Computed values

Task: estimate the N12 result for LiO6RuScTi (P2_1) (remark: doubtful: it includes the strain energy of another functional's geometry).
Answer: energy of mixing from LiScTi2O6 and LiScRu2O6 in the Pmc21 structure 30.79 meV/atom